DFT results

When the O 1s core level of SrAl4O7 in C2/c is calculated with HSE06 hybrid DFT, the binding energy from the valence band top is 527.60 eV.